Computed values

| Compound | Symmetry | System | Functional | Result | expt. |
|---|---|---|---|---|---|
| orthorhombic Pd7Pt | Cmmm | +3% uniaxial deformation along [001] | r2SCAN meta-GGA | unit-cell parameter a 5.459 angstrom; unit cell dimension b 10.92 angstrom; unit-cell edge length c 4.048 angstrom; ρ_calc 12.93 g/cm^3; average nearest-neighbor distance ⟨d_NN⟩ 2.725 angstrom; shortest Pd–neighbor distance in the first coordination shell 2.721 angstrom | - |
| δ-gallium monoselenide | - | - | HSE06+D3 | unit-cell parameter a 3.763 angstrom; unit-cell edge length c 32.86 angstrom; ρ_calc 4.903 g/cm^3; average nearest-neighbor distance ⟨d_NN⟩ 2.454 angstrom; shortest Se–neighbor distance in the first coordination shell 2.458 angstrom; longest Se bond length in the first coordination shell 2.459 angstrom | a = 3.755, c = 31.99 Å (δ, single crystal, X-ray diffraction); GaSe (hexagonal, P63/mmc): density = 5.03 g/cm³ |
| orthorhombic AlAsIn3P2Sb | Ima2 | -2% equibiaxial strain in (001) | HSE06 hybrid DFT | unit-cell parameter a 8.297 angstrom; unit cell dimension b 8.346 angstrom; unit-cell edge length c 12.25 angstrom; ρ_calc 4.932 g/cm^3; average nearest-neighbor distance ⟨d_NN⟩ 2.528 angstrom; shortest Al–neighbor distance in the first coordination shell 2.429 angstrom | - |
| cubic FeInNbRu | F-43m | - | r2SCAN meta-GGA | unit-cell parameter a 6.231 angstrom; ρ_calc 10.01 g/cm^3; average nearest-neighbor distance ⟨d_NN⟩ 2.698 angstrom; shortest In–neighbor distance in the first coordination shell 2.698 angstrom; longest In bond length in the first coordination shell 2.698 angstrom | - |